compound	symmetry	method	density of states within about 0.2 eV of the Fermi energy [states/eV per atom]
Rh3Sb	P63/mmc	WC	0.772
Li5In4	P-3m1	AM05	0.168